Computed values

Within PBE, empressite (AgTe) (-1.2% biaxial strain in the (001) plane) is found to have a m_e* of 0.17 m_0.

BN (boron nitride) (P63/mmc, no. 194) (+3.6% biaxial strain in the (0001) plane, other dimensions held) was studied in optB88-vdW, where its m_e* equals 0.49 m_0.